Calculated properties

At the r2SCAN+rVV10//rev-vdW-DF2 level, the reaction Cu(hfac)2(g) + 2 [Al(CH3)2Cl]2(g) + 21/2 H2(g) → CuAl(s) + Al(hfac)(CH3)2(g) + 2 Al(CH3)Cl2(g) + CH3CCH(g) + C2H4(g) + 4 CH4(g) + 2 H2O(g) + 6 HF(g) (hfac: hexafluoroacetylacetonate) (remark: this method missed its lab check, putting depositions too far uphill) shows a ZPE-uncorrected reaction energy (electronic energies only) of -5.62 eV, a reaction Gibbs energy at 200 °C with all gaseous species at partial pressures of 1 bar of -7.79 eV, a reaction Gibbs energy at 300 °C with all gaseous species at partial pressures of 1 bar of -8.51 eV and a reaction Gibbs energy at 400 °C with all gaseous species at partial pressures of 1 bar of -9.20 eV.